Pb3N2P2 [Pm, monoclinic] was studied in AM05, where its calculated band gap equals 0.0 eV.